{"compound": "SrSb2SnO6", "space_group": "R3", "system": "+1.5% uniaxial strain along [0001]", "method": "GGA-PBEsol", "static dielectric constant ε_0": 9.1}
{"compound": "Sn₂As₂Te₅", "space_group": "P3̄m1", "system": "+1% equibiaxial strain in (0001)", "method": "rVV10", "cell volume per atom [Å³/atom]": 31.6}